Calculated properties

- In3Al3P2As4 in C222, neutral antisite As on the Al sublattice (next to 4 As), vs. pure elements, 24 atoms/cell: PBEsol ΔE_f 2.3 eV
- Rb2ScSbTe4 in P2/m: HSE06 (remark: doubtful) hole conductivity effective mass (directional harmonic mean) 0.594 mₑ
- HgZnO2 in R-3m, (11-20) surface, 9.6 Å film: SCAN+rVV10 (remark: doubtful: it includes the strain energy of another functional's geometry) surface energy σ 0.7 J m⁻²
- In5GaAs2Sb4 in C2: r2SCAN+D3(BJ)-ATM atomic volume 31 Å³ per atom
- Sc3CoAu2 in P4/mmm, Zr-on-Sc substitution (13-fold site), 1/12 substitution: r2SCAN mean density of states in a window of roughly ±0.4 eV centred on E_F 0.597 states/eV per atom, degree of spin polarisation around E_F 9.46 %, maximum spin magnetic moment on a single atom 1.467 Bohr magnetons
- Be2HgZn3S6 in C2, (100) facet, 5.6 Å thick layer: sX-LDA computed band gap 2.9 eV
- Ba2Pd3AuIn4 in C222, Sr-on-Ba substitution, 1/6 substitution: MS-PBEl (remark: doubtful: it includes the strain energy of another functional's geometry) energy of substitution 0.0 eV
- In3Ga2As4Sb in R3m, (11-20) facet, 8.5 Å thick layer: HSE06 computed lowest direct bandgap 1.523 eV